First-principles data

Within GGA-PBEsol, a neutral v_Ni center (site 3 of 5) in orthorhombic Co3Ni5 (space group Pmm2, no. 25) (32 atoms/cell) is found to have an electronic density of states near the Fermi level (within about 0.4 eV) of 1.215 states/eV per atom, a spin polarisation near the Fermi level of -64.51 %, a net magnetic moment of the simulation cell (spin only) of 32.09 Bohr magnetons and a maximum local spin moment of 1.766 Bohr magnetons.

Within GGA-PBEsol, the (010) surface of Ba3Cu2O5 (space group Immm) (6.1 Å film) is found to have a theoretical band gap of 0.35 eV.

Within HSE, a neutral Y_Pd center in hexagonal YPd2Al (space group P63/mmc, no. 194) (32 atoms/cell) is found to have an electronic density of states near the Fermi level (within about 0.4 eV) of 0.461 states/eV per atom.

A P_N center (next to 3 Mg, 1 Ti and 2 Zr) in monoclinic ordered MgZr0.5Ti0.5N2 (space group P2/m, no. 10) (1 out of 16) was studied in GGA-PBEsol, where its substitutional energy equals 3.48 eV.

A P_S center (next to 3 Cd and 1 Mn) in tetragonal Cd4MnS5 (space group I-4, no. 82) (1 out of 15) was studied in GGA-PBEsol, where its theoretical largest energy gap near the Fermi level equals 0.257 eV and its theoretical electronic gap between occupied and empty levels equals 0.000 eV.

A neutral v_Co center (9-fold site) in orthorhombic Hf3Co3Ga (space group Cmcm, no. 63) (42 atoms/cell) was studied in r²SCAN, where its electronic density of states near the Fermi level (within about 0.4 eV) equals 0.786 states/eV per atom.

Within r²SCAN, the (100) surface of TaPd3 (space group Pmmn) (11.3 Å film) is found to have a mean distance to the closest neighbouring atom of 2.680 Å, a z_max − z_min of the slab's atomic positions of 9.230 Å and a closest atom–atom distance of 2.605 Å.

A Te_P center in triclinic ordered In0.4Al0.6P0.2As0.8 (space group P1, no. 1) (1 out of 4) was studied in r²SCAN, where its cell parameter a equals 4.127 Å, its b-axis length equals 5.821 Å, its cell length c equals 10.95 Å, its average distance from the impurity site to the 4 nearest atoms equals 2.765 Å and its relative change in volume per atom equals 1.986 %.

A neutral v_Se center (site 4 of 4) in monoclinic ordered GeS0.375Se0.5Te0.125 (space group Pm, no. 6) (32-atom cell, chemical potentials of the pure elements) was studied in rVV10, where its formation energy equals 2.18 eV.

Within DD-RSH-CAM, a Sn_As center in orthorhombic ScAsS3 (space group Pnma, no. 62) (1 out of 8) is found to have a net magnetic moment of the simulation cell (spin only) of 1 Bohr magnetons and a maximum local spin moment of 0.282 Bohr magnetons.

tetragonal Sc4RuAg3(110) surface (space group P4/mmm, no. 123) (film thickness 6.9 Å) was studied in r²SCAN, where its electronic density of states near the Fermi level (within about 0.2 eV) equals 0.874 states/eV per atom.

orthorhombic ScMo2Al2In2 (space group Imm2, no. 44) was studied in SCAN (remark: doubtful: it includes the strain energy of another functional's geometry), where its ΔE_mix vs. I4/mmm ScMo2Al4 and I4/mmm ScMo2In4 equals 17.15 meV per atom.